Calculated properties

DFT-r2SCAN run on crystalline GaAs (F-43m) containing 6.25 Ca_Ga impurities per hundred Ga sites (1.4×10²¹ cm⁻³), periodic dopants in the neutral charge state, lattice vectors of the r2SCAN-relaxed undoped host (remark: not checked against measurements) finished: calculated lattice-strain contribution to the doping-induced band gap change = -0.243 eV